DFT results

When Pd2Sn3 (P-3m1) is calculated with MACE-MPA-0 (machine-learned potential), the cell volume per atom is 22 Å^3/atom.

We ran HSE06 hybrid DFT on hexagonal LaFe₂Pb (P6₃/mmc) and found that its calculated band-gap energy is 0.0 eV.